First-principles data

A neutral S vacancy (site 4 of 7) in W3VS7Se (Pm) (24-atom cell) was studied in HSE06+D3(BJ), where its N(E) within ~0.4 eV of EF equals 0.214 states/eV per atom.
An O atom occupying a N lattice site in antiperovskite GaCr3N (site fraction 1/8) was studied in mBEEF, where its N(E) within ~0.4 eV of EF equals 0.844 states/eV per atom.
A Pt atom occupying a Pd lattice site (next to 6 Cu and 6 Pd) in Cu3Ag2Pd6 (R-3m) (16.7% Pt doping) was studied in GGA-PBEsol, where its N(E) within ~0.4 eV of EF equals 0.758 states/eV per atom.
A neutral Sc-on-Pt antisite (14-fold site) in Pt3Sc2Mg2 (R-3m) (49-atom supercell) was studied in r2SCAN+SOC, where its N(E) within ~0.4 eV of EF equals 0.457 states/eV per atom.
A Rh atom occupying a Co lattice site in CoMn2Ge (F-43m) (site fraction 1/8) was studied in GGA-PBEsol (remark: doubtful), where its N(E) within ~0.4 eV of EF equals 0.742 states/eV per atom, its spin polarisation in the vicinity of the Fermi level equals 66.15 %, its cell spin magnetic moment equals 24.01 μB and its largest local magnetic moment (spin contribution) equals 2.665 μB.
WMo2Ru5 (Fmm2) was studied in HISS, where its N(E) within ~0.4 eV of EF equals 0.505 states/eV per atom.
Experiment gives SnCo2Mn (Fm-3m) an ordered moment of 3.6 μB (L2_1, for Mn). Within PBEsol+SOC, Heusler SnCo2Mn is found to have a N(E) within ~0.4 eV of EF of 0.443 states/eV per atom, a largest local magnetic moment (spin contribution) of 3.129 μB and a largest orbital moment magnitude on any atom of 0.034 μB.
Within r²SCAN, Nb3Ti2CN4 (P-6m2) is found to have a N(E) within ~0.4 eV of EF of 0.443 states/eV per atom.